Crystal; Symmetry; Theory; Result
Cu1 Ni1 Sb2; P3̄m1; r2SCAN meta-GGA; electronic density of states N(E_F) with SO coupling 0.35 per eV per atom
K5AuPoO2; P4/mmm; r²SCAN + spin-orbit coupling; "spin splitting ΔE_VB 0.00 meV; valence-band spin-splitting strength α_v 0.00 eV Å; spin-orbit-induced spin splitting in the conduction band 0.00 meV; conduction band spin splitting parameter α_c 0.00 eV Å"
Cu4 Mg5; C2/m; r2SCAN meta-GGA; formation energy per atom -0.04 eV atom⁻¹
LaMgRh2; P4/mmm; r2SCAN meta-GGA; "color coordinate L* 79; CIE 1976 a* coordinate -1; colour coordinate b* 6; C* 7"
Cl1 I5 Rb2 Th1; I4mm; r²SCAN+rVV10 shifted to the HSE06 gap; "refractive index for 589 nm light polarised normal to the c axis 2.02; refractive index n_c at 589 nm 1.99"
Ag1 H1 Se1; Aem2; r²SCAN+rVV10; "E_hull 41 meV atom⁻¹; cohesive energy of the solid 2.77 eV atom⁻¹; D_calc 5.20 g/cm3"
VWO4; Pna21; r²SCAN+U; "opposite-spin valence band edge below the VBM 2.78 eV; E_CBM(opposite spin) − E_CBM 0.74 eV"
O4 Rb4 Rh1; I4/m; HSE06 hybrid DFT; computed band gap 2.52 eV